Calculated properties

compound	symmetry	method	G-modulus [GPa]	Young's modulus of elasticity [GPa]
KBaTa2O6	Fm-3m	DFT-r2SCAN	120	301
Ti₆ON	P3̄1c	DFT-r2SCAN	78	203
CdGa₄As₄S	Cm	r2SCAN+rVV10	39	100
CaNb₂O₄	Pbcm	DFT-r2SCAN	88	224